- intermetallic Co6PdPt (space group Fm-3m): DFT-PBEsol enthalpy of formation 0.01 eV atom⁻¹
- (100)-oriented LiGeTe2 surface (space group P2/m): r2SCAN+rVV10 ionization potential 4.24 eV
- erbium iron nickel carbide Er2FeNiC2 (space group P4_2/mmc): DFT-r2SCAN enthalpy of formation -0.44 eV atom⁻¹
- YMnBO5 (space group C2/c): r2SCAN+U largest atom-resolved magnetic moment 2.43 μB, Js 0.00 T, E(lowest non-FM order) − E(FM) -33 meV per magnetic atom